Computed values

Within HSE06 ΔSCF on r2SCAN+rVV10 geometries, a surface Hf atom (bonded to 6 O, and to N of the adsorbate; 1.9 Å below the adsorbate-free surface's top heavy atom) beside the adsorbed product of the step O-H* + SiH(NMe2)3 → O-SiH(NMe2)2* + HNMe2 on (1̄11) face of monoclinic-phase HfO₂ hydroxylated to 2.3 terminal and 2.3 bridging OH nm⁻² with 2.3 coadsorbed H₂O nm⁻² (adsorption density 0.76 nm⁻²) (remark: its lab check passed, but had no case like this; its calibration, in a metal, may not carry over; the product may have lower forms; less sure for a transition metal in a compound) is found to have a BE(Hf 4f7/2) relative to E_vac of the surface prior to adsorption (single-line experimental calibration) of 21.04 eV.
A Hf atom (in C7H12HfNO; bonded to O, N and 5 C, and to 3 O of the surface) of the adsorbed product of the step O-Hf(C5H5)(NMe2)2* + H2O → O-Hf(C5H5)(NMe2)(OH)* + HNMe2 (earlier: HfCp(NMe2)3 binds at O-H and loses NMe2 as HNMe2) on hydroxylated (001) face of monoclinic-phase ZrO₂ bearing 7.5 bridging OH groups per square nanometer (adsorption density 0.93 nm⁻²) was studied in r2SCAN ΔSCF on r2SCAN+rVV10 geometries (remark: its lab check passed, but had no case like this; its calibration, in a metal, may not carry over; the product may have lower forms; less sure for a transition metal in a compound), where its BE(Hf 4f7/2) relative to E_vac of the surface prior to adsorption (single-line experimental calibration) equals 21.47 eV.